{"compound": "amorphous In-Zn oxide (In:Zn = 1:2)", "system": "Zn atom (bonded to 3 O; to 4 O without the defect; 1.83 Å from the defect) at an O vacancy holding one H (charge -1; as H on metal; the missing O was bonded to 4 Zn; nearest metals Zn at 1.6 Å, Zn at 1.6 Å, Zn at 1.8 Å, Zn at 2.1 Å and Zn at 3.3 Å)", "method": "r2SCAN", "remark": "not checked against measurements; a learned potential made the glass; it may ionize in a larger cell; metals trap two of the electrons, and in HSE06 such forms are almost never as stable as charge +1; without the cell's charged background, about 0.2 eV higher per unit of positive charge; with the core hole its sign may differ", "initial-state Zn 1s binding-energy shift (relative to its element's mean in the defect-free film) [eV]": 0.56, "initial-state Zn 1s binding-energy shift (relative to the same atom without the defect) [eV]": 0.67}
{"compound": "amorphous In-Zn-O with In:Zn = 1:3", "system": "Zn atom (bonded to 5 O; to 4 O without the defect; 2.64 Å from the defect) at interstitial H (charge -1; as a hydroxyl; nearest metals Zn at 2.2 Å, Zn at 2.4 Å, Zn at 2.5 Å, Zn at 2.5 Å and Zn at 2.6 Å)", "method": "r2SCAN", "remark": "not checked against measurements; a learned potential made the glass; it may ionize in a larger cell; metals trap two of the electrons, and in HSE06 such forms are almost never as stable as charge +1; without the cell's charged background, about 0.2 eV higher per unit of positive charge; with the core hole its sign may differ", "initial-state Zn 1s binding-energy shift (relative to its element's mean in the defect-free film) [eV]": -0.49, "initial-state Zn 1s binding-energy shift (relative to the same atom without the defect) [eV]": -0.31}